DFT results

According to PBEsol, a neutral Fe-on-Pt antisite (site 4 of 5) in Fe-Pt-In compound FePt12In3 (P4/mmm, no. 123) (calculated in a cell of 32 atoms) has a density of states within about 0.4 eV of the Fermi energy of 0.690 states/eV per atom, a near-EF spin polarization of -3.93 %, a total magnetic moment per cell of 11.78 μB and a maximum spin magnetic moment on a single atom of 3.221 μB. According to MS1, the neutral Te vacancy (site 3 of 3) in W3NbS5Te3 (P3m1, no. 156) (calculated in a cell of 36 atoms) has a density of states within about 0.4 eV of the Fermi energy of 0.177 states/eV per atom. According to r2SCAN+SOC, substitutional Sb on the Ta site in Ta-Sn compound Ta3Sn (Pm-3n, no. 223) (1/24 substitution) has a density of states within about 0.4 eV of the Fermi energy of 0.725 states/eV per atom. According to r2SCAN, CaMg8Rh4 (I4/mmm) (remark: doubtful: the average over energy may be far from the value at the Fermi level itself, and can even change the other way) has a density of states within about 0.4 eV of the Fermi energy of 0.474 states/eV per atom. At the r2SCAN level, substitutional As on the P site (site 2 of 3) in yttrium ruthenium nickel phosphide (Y2RuNi3P4) (P-4m2, no. 115) (1/16 substitution) shows a density of states within about 0.4 eV of the Fermi energy of 0.416 states/eV per atom. According to PBEsol, a neutral N vacancy (next to 1 Cr, 4 Mo and 1 Nb) in NbMoCr2N2 (P4mm) (24-atom cell) has a density of states within about 0.4 eV of the Fermi energy of 0.497 states/eV per atom. According to HSE06, a neutral Sc interstitial in Sc12GaAl3 (P4/mmm) (32-atom cell) has a density of states within about 0.4 eV of the Fermi energy of 0.932 states/eV per atom. At the HSE06 level, substitutional Ti on the Hf site in hafnium tantalum vanadium germanide (HfTaV2Ge2) (P4mm, no. 99) (1/4 substitution) shows a density of states within about 0.4 eV of the Fermi energy of 0.305 states/eV per atom. According to rev-vdW-DF2, a neutral interstitial C atom in Ta-Nb-Mo compound Ta6NbMo (Cmmm, no. 65) (calculated in a cell of 32 atoms) has a density of states within about 0.4 eV of the Fermi energy of 1.082 states/eV per atom. According to HISS, the Sc-Fe-Ir compound Sc2Fe3Ir (R-3m, no. 166) has a density of states within about 0.4 eV of the Fermi energy of 0.264 states/eV per atom, a near-EF spin polarization of 2.01 % and a maximum spin magnetic moment on a single atom of 3.139 μB. According to MS-PBEl, the Pd-Ag compound Pd3Ag5 (Cmmm, no. 65) has a density of states within about 0.4 eV of the Fermi energy of 0.442 states/eV per atom. At the r2SCAN+SOC level, Au3Zn13 (Amm2) (remark: doubtful) shows a density of states within about 0.4 eV of the Fermi energy of 0.260 states/eV per atom. At the r2SCAN level, a neutral Si-on-Mn antisite in yttrium manganese silicide (Y2MnSi2) (C2/m, no. 12) (calculated in a cell of 30 atoms) shows a density of states within about 0.4 eV of the Fermi energy of 0.442 states/eV per atom, a near-EF spin polarization of 1.17 %, a total magnetic moment per cell of 4.055 μB and a maximum spin magnetic moment on a single atom of 3.653 μB. According to r2SCAN, the Nb-Mo-Rh compound NbMo2Rh (Ama2, no. 40) has a density of states within about 0.4 eV of the Fermi energy of 1.051 states/eV per atom. At the HSE06 level, a neutral Ge-on-S antisite in Ni5GeS2 (I4/mmm, no. 139) (calculated in a cell of 32 atoms) shows a density of states within about 0.4 eV of the Fermi energy of 0.388 states/eV per atom. At the r2SCAN level, ruthenium oxide (Ru2O5) (C2/c, no. 15) shows a density of states within about 0.4 eV of the Fermi energy of 0.607 states/eV per atom. At the BEEF-vdW level, V substituting for Ti (next to 4 Al and 8 Ti) in Ti5Zn2Al (I4/mmm) (1 in 20) shows a density of states within about 0.4 eV of the Fermi energy of 1.066 states/eV per atom. At the rev-vdW-DF2 level, Pd2Se3S (P-3m1, no. 164) shows a density of states within about 0.4 eV of the Fermi energy of 0.380 states/eV per atom. According to BEEF-vdW, Pt5Se8Te2 (P-3m1, no. 164) has a density of states within about 0.4 eV of the Fermi energy of 0.308 states/eV per atom. According to BEEF-vdW, substitutional S on the B site in NpB2C (R-3m, no. 166) (1/12 substitution) has a density of states within about 0.4 eV of the Fermi energy of 1.165 states/eV per atom, a near-EF spin polarization of 72.83 %, a total magnetic moment per cell of 20.29 μB and a maximum spin magnetic moment on a single atom of 3.452 μB. At the r2SCAN level, a neutral Al interstitial in MnPt2Al4 (R-3m) (28-atom cell) shows a density of states within about 0.4 eV of the Fermi energy of 0.397 states/eV per atom, a near-EF spin polarization of -25.69 %, a total magnetic moment per cell of 14.68 μB and a maximum spin magnetic moment on a single atom of 3.701 μB. According to PBEsol, Ta11Mo5 (Pm) has a density of states within about 0.4 eV of the Fermi energy of 0.994 states/eV per atom. At the PBEsol level, the Sc-Ag compound ScAg5 (F-43m, no. 216) shows a density of states within about 0.4 eV of the Fermi energy of 0.557 states/eV per atom. According to r2SCAN, the neutral Ca vacancy in calcium magnesium rhodium germanide (CaMgRh2Ge2) (C2/m, no. 12) (calculated in a cell of 24 atoms) has a density of states within about 0.4 eV of the Fermi energy of 0.450 states/eV per atom.